According to PBEsol, the Ge₂W (001) surface (I4/mmm, no. 139) (16.4 Å thick film) has an average distance from each atom to its closest neighbor of 2.676 angstrom, an extent of the slab's atomic coordinates along the surface normal of 15.08 angstrom and a shortest nearest-neighbor distance of 2.654 angstrom.